Calculated properties

tetragonal Pb₂SSe [P4/nmm, No. 129], +0.75% biaxial strain parallel to (001) by PET-MAD-S 1.6 (machine-learned potential) => V/N 28.5 Å3/atom
hexagonal Mg₂WB₆ [P6/mmm, No. 191], +1% biaxial strain parallel to (0001) by PET-OMat-S (machine-learned potential) => V/N 9.4 Å3/atom